amorphous 2:3:1 indium-gallium-zinc oxide, Ga atom (bonded to 4 O at 1.81 to 1.86 Å), defect-free, quenched sample 3 by r2SCAN with semicore states (remark: such values missed their lab check; a learned potential made the glass) => ⁷¹Ga C_Q 25.5 MHz
hydroxylated (0001) surface of α-Al₂O₃ with a bridging OH density of 15.3 nm⁻², N atom (in a molecule with no bond to the surface; bonded to H and 2 Si; donating an H bond to O) of intact adsorbed SiMe3(NHSiMe3), coverage 0.73 per nm² by r2SCAN ΔSCF on r2SCAN+rVV10 geometries (remark: its lab check passed, but had no case like this) => binding energy Eb of the nitrogen 1s level with respect to the vacuum level of the surface without adsorbates (calibrated to one measured line) 401.98 eV
In-As bond oxidation in an aqueous medium with H₂O₂ as the oxidizing agent (InAs represented by an In(OH)₂(H₂O)-AsH₂ cluster), 2 further explicit waters, etchant at 1 mol/L, multistep oxidation by ωB97M-V/SMD//B3LYP-D4 (remark: this method missed its lab check; includes the metal's uptake of water; the metal may hold too few waters) => Gibbs free energy of the reactant complex relative to the separated reactants at 25 °C -9.6 kJ/mol, Gibbs energy of activation for TS1 measured from the separated reactants (In-O formation and H transfer, 25 °C) 30.7 kJ/mol, relative Gibbs energy ΔG of the intermediate (bond uncleaved, incoming non-water group bound to the metal, 25 °C, separated reactants as zero) -6.2 kJ/mol, Gibbs free energy of the product complex relative to the separated reactants at 25 °C -273.5 kJ/mol
hexagonal tantalum nitride (Ta₅N₆) (P6₃/mcm, #193), fluorine diffusing interstitially, in the fastest direction, along [001], under 1 bar each of HF and H2, as if the solution stayed dilute and no compound formed by PBEsol + harmonic transition-state theory on rescaled r2SCAN geometries and vibrations (remark: not checked against measurements; the real crystal is probably full of vacancies, unlike this ideal one; one saddle of the network is mostly a move of host atoms, with an assumed prefactor) => log10 permeability in atoms/(m·s) at 100 °C -55.2, log10 permeability in atoms/(m·s) at 400 °C -23.0, log10 permeability in atoms/(m·s) at 800 °C -8.0
aqueous cleavage of the Sn-O bond of Sn(CH3)(OH)2-OSn(OH)2CH3 (a cluster model of a tin-oxo resist) by acetic acid, 3 further explicit waters, etchant at 1 mol/L, a path on which the metal first binds the new group by ωB97M-V/SMD//B3LYP-D4 (remark: this method missed its lab check; includes the metal's uptake of water; the metal may hold too few waters; forms with a further bridge, which can be much lower, were left out) => Gibbs free energy of the reactant complex relative to the separated reactants at 25 °C -27.3 kJ/mol, relative Gibbs energy ΔG of the intermediate (bond uncleaved, incoming non-water group bound to the metal, 25 °C, separated reactants as zero) -41.4 kJ/mol
Ge(111), with one H on each top Ge atom, etch step (*Ge)GeHF2 + HF(g) + H2O(g) → *GeH + GeHF3(g) + H2O(g) (HF breaking the last Ge-Ge back bond, with H2O as the proton's relay), 1.25 nm² cell by transition-state theory on HSE06-D3(BJ)//r2SCAN+rVV10 with a ωB97M-V cluster correction (remark: r2SCAN+rVV10 missed its lab check on barriers; a lower path may exist) => log₁₀[k(25 °C)/s⁻¹] for reaction from the adsorbed complex -19.6, log₁₀[k(250 °C)/s⁻¹] for reaction from the adsorbed complex -6.1, log₁₀[k(600 °C)/s⁻¹] for reaction from the adsorbed complex 1.1
MoI₄ on Si-terminated Mo₃Si(110) with 7.4 preadsorbed CH₃ per nm², 1.35 nm² cell by RPBE//rev-vdW-DF2 (remark: the same calculation in rev-vdW-DF2 missed its lab check on clean surfaces; the layer has a lower arrangement that the search missed) => binding energy to the surface (negative if bound) 0.23 eV
4H-SiC(112̄0) + 3.7 HCl/nm² (adsorbed on the bare surface), 1.07 nm² cell by HSE06//r2SCAN+rVV10 (remark: r2SCAN+rVV10 missed its lab check on level shifts) => VBM of the upper half of the slab vs. vacuum -6.67 eV, LUMO energy of the top half of the slab with respect to the vacuum level -4.00 eV
model 2 of the a-HfO₂/a-SiO₂ interface with a nearby oxygen vacancy, 0.3 Å into the amorphous HfO2 from interface 1 by HSE (remark: one site in one model; a metastable level; this method missed its lab check) => (+1/0) charge transition level above the a-HfO₂ VBM 2.62 eV
cubic purple plague (Fm3̄m, #225), chromium substitutional on gold by r²SCAN (remark: not checked against measurements) => solution energy of Cr relative to bulk Cr and bulk Au 2.83 eV
β-Si₃N₄(0001) with surface group densities of 6.0 nm⁻² for NH₂ and 6.0 nm⁻² for NH, etch step (*N)SiF3 + H2S(g) → *NH + SiF3(SH)(g) (H2S breaking the last Si-N back bond; once the site has reacted with 2 HF; the site also has a dative bond), 1.50 nm² cell by rev-vdW-DF2//r2SCAN+rVV10 (remark: not checked against measurements; other bonds change too; the reference surface relaxed to a lower form) => overall reaction energy (isolated reactants to isolated products) 0.33 eV, reaction energy from separated reactants to adsorbed products -0.41 eV, desorption energy E_des of the volatile product 0.74 eV
Hf at the Σ19 (116)[1-10] symmetric tilt grain boundary in bcc Mo, substituting on the most open Mo site, one solute atom per 0.61 nm² by r²SCAN (remark: this method missed its lab check) => E_seg relative to a substitutional site in bulk Mo (negative if bound) -1.08 eV
SiH3CH3 adsorbed on Ru/Si-terminated CsCl-type RuSi(110) precovered with 8.2 CH3 per nm², 0.97 nm² cell by rev-vdW-DF2 (remark: this method missed its lab check on clean surfaces; the surface itself rearranges; the layer rearranges into a higher form than its reference, and a lower one may exist; it may split as it lands) => adsorption energy difference from the bare surface (positive if weaker) 1.34 eV
monoclinic HfO2 (P21/c), C on O's site next to Ta on Hf's site, charge -2, spin 1/2, on the O site with 4 Hf at a mean 2.20 Å, about C1 symmetry, nucleus: C with 1 Ta at 2.03 Å and 3 Hf at 2.14 to 2.19 Å, part of the defect, 2.03 Å from the atom with the most spin by PBEsol on HSE06 geometries => ¹³C Fermi contact term a -8.42 MHz, anisotropic ¹³C HFC A_aniso (A∥ = A_iso + 2A_aniso) 2.52 MHz, net spin within the atom's Voronoi cell 0.022 electrons
a shorted capacitor of wurtzite Ga0.67Sc0.33N (0001) between Al-ended RuAl(001) electrodes, 8 cation planes thick, ordered alloy with zigzag chains of the rarer cation, CsCl-type RuAl strained to fit the film, abrupt single-domain model by spin-polarized r2SCAN+rVV10 on geometries relaxed without spin (remark: the same calculation in r2SCAN+rVV10 missed its lab check; includes any change in the interface's bonding) => electron barrier change ΔΦn upon polarization switching (away from the electrode minus toward it) 0.20 eV
reaction Ni(Me-amd)2* → Ni(CH3NC(CH3)NCH2)(Me-amd)* + H* on Al/Ni-terminated NiAl(110) precovered with 1.8 CH3CH(CH2)CH3 per nm², 1.64 nm² cell, Me-amd: N,N'-dimethylacetamidinate by harmonic transition-state theory on rev-vdW-DF2 (remark: this method missed its lab check on clean surfaces' barriers; may be too fast, as any rise to the separated fragments isn't counted) => log10(k1/s⁻¹), forward step, T = 200 °C 4.2, log10(k1/s⁻¹), forward step, T = 300 °C 5.6, log10(k1/s⁻¹), forward step, T = 400 °C 6.7, common logarithm of the reaction probability per surface collision from the gas phase at 300 °C, layer blocking not included 0.0
H-terminated Si(100)-(2×1) (one H per dimer atom), etch step Br2(g) → Br (on a further Si) + Br (on a further Si), with the surface's Si-Si parted, and Si-H formed (the first reaction of Br2 near the Si-Si back bond of (*Si)SiBr3; once the site has reacted with 2 HBr), 1.18 nm² cell by r2SCAN+rVV10 (remark: so low a frequency is only rough) => lower limit of the transition-state imaginary vibrational frequency 40 cm-1
cubic niobium (Im3̄m, #229), free-standing (110) nanofilm (thickness 1.17 nm), 5 atomic layers, with 6.4 H atoms/nm² adsorbed in an ordered layer on the top face, 300 K, current along [001] by PBEsol on rescaled r2SCAN geometries (remark: not checked against measurements) => ballistic electrical conductance per unit transverse length 22.5 G₀/nm, area-normalized ballistic conductance 1.50 ×10¹⁵ S/m², ballistic conductance per area normalized to the bulk value 0.759, ratio of electrical conductivity to that of the bulk for a common constant relaxation time 0.663, ballistic conductance ratio G/G_clean (same crystallographic direction) 0.896
hexagonal molybdenum phosphide (P6̄m2, #187), chlorine trapped by the phosphorus vacancy, Cl next to 6 Mo and 2 P by r²SCAN (remark: not checked against measurements) => interstitial Cl–vacancy binding energy without zero-point correction (positive = attractive) 6.57 eV, interstitial Cl–vacancy binding energy including zero-point energy (positive = attractive) 6.59 eV
hydroxylated α-cristobalite SiO₂(101) (single silanols, 4.9 OH/nm²), band of the C-H stretch of CH2 bonded to two C (mixed with the symmetric C-H stretch of CH2 bonded to two C; one mode per cell) at the reacting site after the step O-H* + Ir(EtCp)(cod) → O-Ir(cod)* + EtCpH (cod = 1,5-cyclooctadiene), 1.6 nm² cell by GGA-PBEsol (remark: such values missed their lab check in r2SCAN+rVV10; another conformer than in r2SCAN+rVV10; the product may have lower forms) => harmonic vibrational frequency 2925 cm-1
AlN(0001) with every top Al capped, three quarters by NH₂ and one quarter by NH₃, recoil ejection of Al(NH2) from the surface, kick along the outward normal to the group Al(NH2) as a whole, which has 3 Al-N bonds to the surface and whose Al lies 2.42 Å below the highest atom, 1.00 nm² cell at 0 K by RPBE on r2SCAN geometries (remark: not checked against measurements) => unrelaxed removal energy of neutral Al(NH₂) (all atoms fixed) 7.97 eV
CH₂ adsorbed on Ru(0001) precovered with 1.9 chd per nm², 1.59 nm² cell, chd: 1,3-cyclohexadiene by r2SCAN+rVV10//rev-vdW-DF2 (remark: the same calculation in rev-vdW-DF2 missed its lab check on clean surfaces; the clean surface's cell may differ in width) => adsorption energy difference from the bare surface (positive if weaker) 0.14 eV
Al(CH2CHCH2)(CH3)2 adsorbed on Al-terminated Ni2Al3(10-11) by detailed balance with unit sticking on rev-vdW-DF2 (remark: this method missed its lab check on binding energies) => log10 of the rate constant for desorption in s⁻¹ at 200 °C -4.7, log10 of the rate constant for desorption in s⁻¹ at 300 °C -0.6, log10 of the rate constant for desorption in s⁻¹ at 400 °C 2.3
SiFCH₃/CoSi₂(110) with mixed Co/Si termination by rev-vdW-DF2 => q_Bader(ads) 0.20 e, adsorbate-induced work function change, one adsorbate per 1.21 nm² -0.23 eV, highest harmonic vibrational frequency of the adsorbate 3037 cm-1
HfO₂ (polar orthorhombic, No. 29) doped with Mg and Mo on 6.25% and 6.25% of the cation sites respectively, stress-free, one quasi-random Hf28Mg2Mo2O64 cell by r²SCAN (remark: not checked against measurements) => VRH bulk modulus 185 GPa, Hill-averaged shear modulus 104 GPa
otherwise adsorbate-free GaN(101̄0) slab with an applied in-plane strain of +1.5%, reaction NH3(g) + CH3* → NH2* + CH4(g) (exchange with a surface group; the molecule's H atom bonds to the surface group's C atom, and the rest of the molecule stays on the surface) at a surface Ga atom, a neighbouring N bears H, 1.35 nm² cell by rev-vdW-DF2//r2SCAN+rVV10 (remark: not checked against measurements; includes a rearrangement after desorption) => desorption energy of the gas-phase product -0.25 eV
dissociation of adsorbed N₂O into adsorbed NO and N on the Ir(111) surface precovered with 1.9 MeCp ligands per nm², 1.61 nm² cell by RPBE//rev-vdW-DF2 (remark: the barrier may be too high, as the path starts above the reactants' lowest state; the reactant is unbound in this method, so this means little) => reaction barrier measured from the adsorbed reactant 0.45 eV
reaction Pt(CH3C(O)CHC(CH2)O)(acac)* → Pt(acac)* + CH3C(O)CHC(CH2)O* on Si-terminated PtSi(011) (axes b < a < c), acac: acetylacetonate by optB88-vdW//rev-vdW-DF2 (remark: the same calculation in rev-vdW-DF2 missed its lab check) => reaction barrier measured from the adsorbed reactant 0.34 eV
antipolar orthorhombic (Pbca) ZrO₂ doped with 12.5 cat.% Gd, charge-compensated by oxygen vacancies on 3.12% of the O sites, clamped to the polar phase's (111) plane at -2% biaxial strain, in its own lowest orientation, one quasi-random Zr28Gd4O62 cell by r²SCAN (remark: not checked against measurements) => shortest pseudocubic lattice parameter 5.105 Å, middle pseudocubic lattice parameter 5.142 Å, longest pseudocubic axis 5.230 Å
uncovered (111) face of gold, surface Au atom (bonded to 9 Au, and to Al of the adsorbate; 0.1 Å above the adsorbate-free surface's top heavy atom; one of 2 alike) beside the adsorbed product of the step AlMe3 → AlMe2* + Me*, coverage 0.86 per nm² by r2SCAN ΔSCF on r2SCAN+rVV10 geometries (remark: its lab check passed, but had no case like this; the real surface's full reconstruction is left out; the product may have lower forms) => BE(Au 4f7/2) relative to the Fermi edge with single-line experimental calibration 83.94 eV, binding energy offset of the gold 4f7/2 photoemission peak from the substrate's own peak 0.00 eV, initial-state component of the Au 4f7/2 binding energy shift with respect to the substrate line 0.05 eV, final-state component of the Au 4f7/2 CLS (referenced to the substrate line) -0.05 eV
hydroxylated β-Ga₂O₃(010) at a terminal OH coverage of 5.8 nm⁻² and a bridging OH coverage of 5.8 nm⁻², C atom (in CH3O3S; bonded to 3 H and S) of the adsorbed product of the step OH* + MeSO3H → O3SMe* + H2O, coverage 0.73 per nm² by r2SCAN on r2SCAN+rVV10 geometries (remark: the product may have lower forms) => Q_Bader of C (ground state) -0.14 e, QTAIM charge of C in the presence of the core hole, including the hole's charge -1.19 e, screening electrons gained by the adsorbate with the core hole (Bader count, which overstates charge transfer) 0.12
reaction Rh(C2H4)2(Cp)* + O* → Rh(cyclo[CCHCHCHCH])(C2H4)2* + OH* on Rh(211) precovered with 7.9 O per nm², 1.78 nm² cell by harmonic transition-state theory on optB88-vdW//rev-vdW-DF2 (remark: the same calculation in rev-vdW-DF2 missed its lab check on clean surfaces' barriers; the layer rearranges into a higher form than its reference, and a lower one may exist; an adsorbate's ring lies on the surface, and has nearly left its metal; an adsorbed state may be short-lived; may be too fast, as any rise to the separated fragments isn't counted) => base-10 logarithm of the per-site forward rate constant in s⁻¹ at 200 °C and unit coverages -0.8, base-10 logarithm of the per-site forward rate constant in s⁻¹ at 300 °C and unit coverages 1.6, base-10 logarithm of the per-site forward rate constant in s⁻¹ at 400 °C and unit coverages 3.3